Calculations on the reaction C8H17S* → C8H17* + S* at a full inhibitor layer of 1-octanethiol (bound by OctSH → C8H17S* + ½ H2; 6.1 per nm²) on bare Cu(111) (1.48 nm² cell) with r²SCAN+rVV10 yield a Bader charge of the reacting Cu atom at the transition state of 0.32 e, a Bader charge of the reacting C atom at the transition state of -0.16 e and a Bader charge of the reacting S atom at the transition state of -0.60 e.